formula  case  theory  remark  initial-state part of the Hf 4f7/2 shift (relative to the substrate's own line) [eV]
fluorinated (1̄11) surface of monoclinic HfO₂ with 18.3 F atoms per nm²  surface Hf atom (bonded to 3 O, 4 F and H; 2.1 Å below the adsorbate-free surface's top heavy atom) beside intact adsorbed SiH2(NHtBu)2, 0.76 nm⁻² coverage  r2SCAN ΔSCF on r2SCAN+rVV10 geometries  its lab check passed, but had no case like this; the surface is metastable, as it has a lower form; a bond of the surface opens; less sure for a transition metal in a compound  0.58